{"formula": "Rb₂CdF₂Cl₂", "case": "(100) slab, thickness ≈ 9 Å, indices referred to the ordered cell", "xc": "r2SCAN meta-GGA", "IP [eV]": 6.40}
{"formula": "NiCuIn₄", "case": "(101) slab, approximately 7 Å thick, {111} in cubic notation", "xc": "HISS", "computed energy band gap [eV]": 0.00}
{"formula": "Sr2NiGe2", "sg": "C2/m", "case": "(010) surface, 8.6 Å film", "xc": "r2SCAN meta-GGA", "E_surf [J m⁻²]": 0.90}
{"formula": "(100) monoclinic MgSe₂ surface", "sg": "C2/m, #12", "case": "slab thickness = 9.2 Å", "xc": "HISS+SOC", "electron affinity [eV]": 5.11}
{"formula": "SrCu2AsSb", "sg": "P4/nmm", "case": "(100) surface, 6.6 Å film", "xc": "r2SCAN meta-GGA", "work function Φ [eV]": 4.08}
{"formula": "(001) monoclinic Ca₄IrZn surface", "sg": "C2/c, #15", "case": "slab thickness = 5.5 Å", "xc": "HSE06 hybrid DFT", "work function Φ [eV]": 2.72}
{"formula": "Au2Ag7", "sg": "P-31m", "xc": "GGA-PBEsol", "K0 [GPa]": 131}
{"formula": "hexagonal Mg₁₄NiSn", "sg": "P6̄m2, #187", "xc": "vdW-DF2", "N(E) within ~0.4 eV of EF [states/eV per atom]": 0.386}
{"formula": "Hf2MoPtSi2", "sg": "Pmc21", "xc": "MACE-MPA-0 (machine-learned potential)", "G_Hill [GPa]": 80.73, "Hill-averaged Young's modulus [GPa]": 211.6, "Poisson's ratio (Voigt–Reuss–Hill average)": 0.311, "polycrystalline longitudinal sound velocity [km s⁻¹]": 4.979, "polycrystalline transverse sound velocity [km s⁻¹]": 2.610, "Debye temperature from elastic wave velocities [K]": 341.8}
{"formula": "trigonal La₃BiS₂", "sg": "P3̄m1, #164", "xc": "HSE06 hybrid DFT", "N(E) within ~0.2 eV of EF [states/eV per atom]": 0.361}
{"formula": "(0001) hexagonal close-packed Sn surface", "case": "slab thickness = 5.3 Å", "xc": "MS0", "N(E) within ~0.2 eV of EF [states/eV per atom]": 0.388}
{"formula": "In2GeSTe2", "sg": "P3m1", "xc": "GGA-PBEsol", "computed energy band gap [eV]": 0.00}
{"formula": "tetragonal W₈Sn", "sg": "I4/mmm, #139", "xc": "GGA-PBEsol", "atomic volume [Å^3/atom]": 16.1}
{"formula": "1T-PdSe₂", "sg": "P3̄m1, #164", "case": "atomically thin sheet, 1-layer-thick film", "xc": "rVV10", "electron affinity [eV]": 5.01, "expt.": "PdSe2 (Pbca): electron affinity = 4.35 eV (nanostructure, 10.5 nm thick nanosheet)"}
{"formula": "ScHf3Pt2", "sg": "Pmc21", "case": "(010) surface, 8.1 Å film", "xc": "r2SCAN meta-GGA", "work function Φ [eV]": 3.62}
{"formula": "(001) tetragonal TiPd₄ surface", "sg": "I4/m, #87", "case": "slab thickness = 3.8 Å", "xc": "PET-OMAD-S (machine-learned potential)", "E_surf [J m⁻²]": 1.86}